tetragonal CaZr₄Zn₅ in P4/mmm, (101) face, 9.9 Å thick by GGA-PBEsol => density of states within about 0.2 eV of the Fermi level 0.968 states/eV per atom
Zr2Co2Al in Immm, (100) surface, 4.0 Å film by r²SCAN => work function 4.11 eV